1. tantalum pentoxide (Ta₂O₅) (space group #65), (100) biaxial strain, ε = -1%: DFT-PBE (remark: doubtful) electron effective mass 0.41 m_e
2. ordered Hf₀.₇₅Zr₀.₂₅O₂ (space group #38), +1.12% shear, axes [010] and [100]: DFT-PBE electron effective mass 0.93 m_e
3. gallium phosphide (GaP): DFT (LDA) electron effective mass 0.31 m_e [measured: electron mass = 0.25 m_e (n-type, cyclotron mass, B along [100], pulsed-field cyclotron resonance)]
4. SrBiO₂I (space group #63): DFT-r2SCAN electron effective mass 0.56 m_e
5. AlB₃N₄ (space group #44), at 1.5 gigapascals: r2SCAN+D3(BJ) electron effective mass 0.64 m_e
6. YAlO3 (space group I4/mcm): PBEsol+D3(BJ)-ATM electron effective mass 0.62 m_e
7. TiSnSi₂O₈ (space group #5): DFT-r2SCAN (remark: doubtful: the cells may differ in a second way, such as a distortion that only some of them made, so their differences needn't come from the stated change) electron effective mass 0.99 m_e
8. calcite-type GaBO3 (space group R-3c): DFT-PBE electron effective mass 0.54 m_e
9. PbMgS₂ (space group #156): mBJ electron effective mass 0.65 m_e
10. MgZnSSe (space group P3m1): DFT (LDA) electron effective mass 0.16 m_e
11. GeSi₂N₄ (space group #11), (010) biaxial strain, ε = +1%: GFN1-xTB (tight binding) electron effective mass 0.92 m_e
12. LiAuO (space group #139): revPBE+D3(BJ)+U electron effective mass 0.55 m_e